Computed values

reaction BCl<sub>2</sub>Br(g) → BClBr(g) + Cl(g) by r²SCAN-D4//ωB97X-D3(BJ) (remark: not checked against measurements) -> bond dissociation energy at 0 K 4.91 eV
In-Ga-Zn oxide (amorphous, 4:2:3 metal atomic ratio), Zn atom (bonded to 3 O; to 4 O without the defect; 2.62 Å from the defect) at an O vacancy holding one H (charge +1; as H on metal; the missing O was bonded to 2 In and 2 Zn; nearest metals In at 2.0 Å, Zn at 2.2 Å, In at 2.3 Å, Zn at 2.6 Å and In at 3.4 Å) by LAK on r²SCAN geometries (remark: such values missed their lab check; a learned potential made the glass) -> quadrupole coupling C_Q of ⁶⁷Zn 55.6 MHz
elementary step CH<sub>3</sub>CH* → CH<sub>2</sub>CH* + H* at the Al/Ir-terminated (110) surface of IrAl by rev-vdW-DF2 -> C-H distance in the transition state (breaking bond) 1.51 Å, magnitude of the transition state's imaginary frequency (rigid slab) 673 cm-1, net Bader charge on the adsorbate in the transition state -0.44 e, zero-point correction to the forward barrier -0.12 eV
MgPt5P in P4/mmm, r2SCAN structure by HSE06 -> ballistic conductance per area (across the (001) plane) 0.441 ×10¹⁵ S/m², ballistic conductance per area (across the (100) plane) 0.459 ×10¹⁵ S/m², ballistic conductance per area (across the (110) plane) 0.468 ×10¹⁵ S/m², ballistic conductance per area (across the (101) plane) 0.468 ×10¹⁵ S/m², ballistic conductance per area (across the (111) plane) 0.472 ×10¹⁵ S/m²
bare, unpassivated (110) NiAl, Al atom (bonded to 3 Cl, and to Ni of the surface) of intact adsorbed AlCl3, coverage 1.08 per nm² by RPBE ΔSCF on r²SCAN+rVV10 geometries (remark: its lab check passed, but had no case like this; its calibration, in a metal, may not carry over) -> core-level Al 2p3/2 binding energy (from the Fermi level, calibrated to one measured line) 73.88 eV
gaseous Ga(NMe2)3 by PBE0-D3(BJ) -> dipole moment 0.00 D, HOMO energy -5.77 eV, computed HOMO-LUMO gap 5.49 eV, zero-point energy 645.0 kJ/mol, standard entropy at 298 K 504 J/(mol K), harmonic wavenumber of the strongest infrared band 2963 cm-1
O_N substitution in the TiN(111)/amorphous HfO<sub>2</sub>/TiN(111) sandwich containing 5.2 extra O per nm², 1.1 Å inside the electrode from interface 1, at a site bonded to 6 Ti, 8.6×10¹³ per cm² by LAK (remark: one site in one model; not checked against measurements) -> formation energy at the electrode's Fermi level (against O2 molecules and N2 molecules) -1.30 eV
tantalum disilicide in #180, Pt<sub>Si</sub> defect by r2SCAN -> Bader charge of Pt -1.39 e, magnetic moment of Pt 0.0 μB, relaxation volume 5.9 Å³, shortest Pt-Si distance 2.51 Å, shortest Pt-Ta distance 2.70 Å
reaction MoOCl4(g) + 2 CH3CH2OH(g) → Mo(s) + 2 CH3CHO(g) + 1/2 O2(g) + 4 HCl(g) by ωB97M-V with measured sublimation enthalpies (remark: this method missed its lab check) -> reaction enthalpy at 298 K 2.71 eV
an isolated pair of neutral C and Ni atoms, lowest electronic state found, head-on collision, by centre-of-mass energy by scalar-relativistic CCSD(T) (remark: not checked against measurements) -> distance of closest approach (at 1 eV) 1.218 Å, distance of closest approach (at 3 eV) 1.167 Å, distance of closest approach (at 10 eV) 1.051 Å, distance of closest approach (at 30 eV) 0.888 Å, distance of closest approach (at 100 eV) 0.690 Å, distance of closest approach (at 300 eV) 0.524 Å
ferroelectric orthorhombic zirconium dioxide, Cl<sub>O</sub> defect, on the 4a site with 3 Zr + 1 O neighbours at a mean 2.23 Å by r²SCAN with HSE06 band edges + a polaron self-interaction correction (remark: a charge may not be stable; such peaks were too low in GaN; this method missed its lab check on levels) -> emission peak if radiative (hole capture at charge 0) 4.06 eV
A15 V3Ir in Pm-3n, r2SCAN structure by r²SCAN + spin-orbit coupling + Boltzmann transport with a constant mean free path (remark: not checked against measurements) -> transverse orbital magnetoresistance Δρ/ρ (averaged over three axes, with field times mean free path at 100 T nm) 1.1 %, transverse orbital magnetoresistance Δρ/ρ (averaged over three axes, with field times mean free path at 1000 T nm) 42 %, longitudinal orbital magnetoresistance Δρ/ρ (averaged over three axes, with field times mean free path at 100 T nm) 0.15 %, longitudinal orbital magnetoresistance Δρ/ρ (averaged over three axes, with field times mean free path at 1000 T nm) 3.3 %
gas-phase dissociative electron attachment e⁻ + n-C3F7OCH3 → C2F5 + CH3OCF2⁻ (rearranged), parent molecule: heptafluoropropyl methyl ether by r²SCAN-D4//ωB97X-D3(BJ) (remark: not checked against measurements) -> thermochemical threshold energy at 0 K -0.24 eV
4-layer stack of GaSe in AbbA BccB CaaC AbbA stacking, sites lettered from the bottom, anions in capitals by HSE06-D3(BJ) on r²SCAN+rVV10 geometries (remark: not checked against measurements) -> electrostatic potential step (vacuum above minus below) -46.5 mV, out-of-plane 2D polarization (positive upward) -0.412 pC/m
Ti(N(CH3)2) adsorbed on Al-terminated γ-TiAl(110) by RPBE//rev-vdW-DF2 (remark: the same calculation in rev-vdW-DF2 missed its lab check) -> formation energy (against Ti(s), CH4(g), NH3(g) and H2(g)) 1.80 eV
IGZO in #10, Va<sub>O</sub>-Mg<sub>Zn</sub> associate, with its cations ordered, on the O site with 3 In + 1 Zn neighbours at a mean 2.12 Å, net spin 0 μB at charge +2 and 1 μB at charge +1 by HISS (remark: one charge is never the lowest (negative U); the pair isn't bound at some charges; from an extrapolated curve; such values missed their lab check) -> relaxation energy (charge +1, from the geometry of charge +2) 0.98 eV, Huang Rhys factor (charge +1, from the geometry of charge +2) 38
bare α-Al2O3(0001), surface Al atom (bonded to 3 O, and to O of the adsorbate; 0.4 Å above the adsorbate-free surface's top heavy atom) beside reacted AlMe2(OiPr) (split into C4H10AlO (on Al and O) and CH3 (on Al)), coverage 0.73 per nm² by HSE06 ΔSCF on r²SCAN+rVV10 geometries (remark: its lab check passed, but had no case like this; other products may be lower) -> core-level Al 2p3/2 binding-energy shift (relative to the substrate's own line) 0.30 eV
titanium diboride in #191, shear displacement of 1/3[11-2-3] across the (01-11) slip plane, between atomic planes 1.35 Å apart by r2SCAN -> slip vector length 4.419 Å
Si(001)-2x1:H, reaction H* + H* → H2(g) (recombinative desorption) at neighbouring atoms of two dimers in one row (Si-H and C-H), 2.36 nm² cell by HSE06-D3(BJ)//r²SCAN+rVV10 with a ωB97M-V cluster correction (remark: r2SCAN+rVV10 missed its lab check on barriers) -> activation barrier 3.64 eV
clean Ru(0001), band of the in-plane vibration of H bonded to three Ru (the lower in wavenumber of 2 such; one mode per cell) at the reacting site after the step EtSH → SEt* + H* (EtSH dissociates at a bond to H), 1.0 nm² cell by rev-vdW-DF2 (remark: not checked against measurements; the product may have lower forms) -> infrared intensity (per cell, field normal to the surface) 0.1 km/mol
wurtzite GaN with Mg on 25% of the cation sites and Mo on 8.33% of the cation sites, stress-free, one quasi-random Ga32Mg12Mo4N48 cell by r²SCAN+rVV10 (remark: the gap is narrow, which makes responses unsure) -> effective polar phonon frequency (perpendicular to c) 481 cm-1, effective polar phonon frequency (along c) 466 cm-1
a-SiO<sub>2</sub> surface terminated by 4.1 Si-CH<sub>3</sub> nm⁻², reaction SiMe3(NMe2) → SiMe3* + NMe2* (opening one of the surface's Si-O bonds; SiMe3(NMe2) = (dimethylamino)trimethylsilane), 1.45 nm² cell by ωB97M-V//r²SCAN+rVV10 with a CCSD(T) cluster correction (remark: r2SCAN+rVV10 missed its lab check on barriers; a higher saddle may lie on the way; an unconfirmed saddle; may include the release of crowding strain; one patch of a glass that a learned potential made; the slab may have a lower form) -> transition-state energy (relative to the separated reactants) 0.85 eV
the gas-phase dissociative electron attachment e⁻ + TaF2(NH2) → TaF2 + NH2⁻ by ωB97M-V//ωB97X-D3(BJ) (remark: not checked against measurements; a ground state's spin is unsure) -> thermochemical threshold energy at 0 K 3.97 eV
the aqueous reaction H3PO4 + Si(OH)3(OP(O)(OH)2) → P(O)(OH)2(OP(O)(OH)2) + Si(OH)4, undissociated molecules at 1 mol/L in pure water, no explicit solvent by PBE0-D3(BJ)/SMD//B3LYP-D4 (remark: checked against only a few measurements) -> Gibbs energy of reaction at 25 °C 19.0 kJ/mol
(0001) surface of wurtzite CoO bearing 5.7 bridging OH groups per square nanometre, representing cobalt native oxide, reaction Hf(OiPr)4 → Hf(OiPr)3* + OiPr* (Hf(OiPr)4 = tetraisopropoxohafnium), 1.40 nm² cell, gas at 10 Pa by transition-state theory on r²SCAN+rVV10 (remark: this method missed its lab check on sticking probabilities; includes a rearrangement of the surface; the product can fall back, so it assumes a further step that takes 1 s; the saddle may be that of another motion; with estimated vibrations) -> log10 of the net rate per site in s⁻¹, ignoring competing reactions (150 °C) -5.1, log10 of the net rate per site in s⁻¹, ignoring competing reactions (250 °C) -4.1, log10 of the net rate per site in s⁻¹, ignoring competing reactions (350 °C) -3.4, log10 of the net rate per site in s⁻¹, ignoring competing reactions (450 °C) -3.0
aluminum nitride, C<sub>i</sub> defect, charge +4, atom: Al with 4 N at 1.79 to 1.96 Å and 1 C at 2.20 Å, 2.2 Å from the defect by HSE06 ΔSCF on r²SCAN geometries (remark: such values missed their lab check, which had only other elements) -> core-level Al 2p binding-energy shift (relative to the perfect crystal) 2.69 eV
nickel monosilicide in #62, Cl at a vacancy trap on the Si sublattice by r2SCAN (remark: not checked against measurements; the small cell strains the interstitial, raising its energy) -> log10 of the vacancies per host atom needed to trap half of the Cl (100 °C) -53.1, log10 of the vacancies per host atom needed to trap half of the Cl (400 °C) -29.5, log10 of the vacancies per host atom needed to trap half of the Cl (800 °C) -18.5
CHCHCHCH(ads) → CHCHCHC(ads) + H(ads) on Si-terminated tetragonal MoSi<sub>2</sub>(112) by rev-vdW-DF2 (remark: this method missed its lab check) -> activation barrier from the adsorbed reactant 0.84 eV
magnesium aluminum oxide spinel in #227, As<sub>Mg</sub> defect by G0W0@r²SCAN + r²SCAN relaxation energies (remark: the host's gap may be too narrow; not converged with the cell's size; not checked against measurements) -> transition level above valence band (+1/0) 5.55 eV, transition level above valence band (0/-1) 6.48 eV
isolated neutral Rh–Os atom pair, lowest electronic state found, head-on collision, by centre-of-mass energy by scalar-relativistic PBE0 (remark: not checked against measurements; lacks spin-orbit coupling, which matters here) -> distance of closest approach (at 1 eV) 1.783 Å, distance of closest approach (at 3 eV) 1.708 Å, distance of closest approach (at 10 eV) 1.561 Å, distance of closest approach (at 30 eV) 1.389 Å, distance of closest approach (at 100 eV) 1.169 Å
polar Pca2₁ phase of Hf<sub>0.5</sub>Zr<sub>0.5</sub>O<sub>2</sub> with 3.12 cat.% Mg and compensating vacancies on 1.56% of O sites, (001) film at -2% biaxial strain, one quasi-random Zr16Hf15MgO63 cell, lowest unconstrained path found for polarization reversal in 32 formula units by HSE06 on r²SCAN+rVV10 geometries (remark: not checked against measurements; the path passes a structure below both polar states) -> switching barrier 32.5 meV per formula unit
Lu(C<sub>5</sub>H<sub>5</sub>)<sub>3</sub> (solid), molecular crystal, space group P212121, 4 formula units per primitive cell, hypothetical packing copied from the Yb analogue by r²SCAN+rVV10//rev-vdW-DF2 (remark: the same calculation in rev-vdW-DF2 missed its lab check on differences between like compounds; melting and decomposition are ignored) -> log10 of the vapor pressure in Pa (25 °C) -5.6, log10 of the vapor pressure in Pa (125 °C) -0.3, log10 of the vapor pressure in Pa (175 °C) 1.4, log10 of the vapor pressure in Pa (225 °C) 2.8, sublimation temperature at a vapor pressure of 1 Torr 471 K